Calculated properties

crystal; case; functional; remark; (-1/-2) charge transition level above the a-In₂O₃ VBM [eV]
O vacancy whose neighbors include 2 N in place of 2 O, near the interface of a-HfO₂ on a-In₂O₃; 0.6 Å deep in a-In₂O₃, measured from interface 1; TASK; "one site in one model; one charge is only metastable; the glass itself may hold the carrier; the same calculation in HSE06 missed its lab check"; 2.18